DFT results

We ran PW91 on SiC in P3m1, #156 (remark: doubtful: it includes the strain energy of another functional's geometry) and found that its relative energy vs. the P63mc polymorph is 0.85 meV per atom.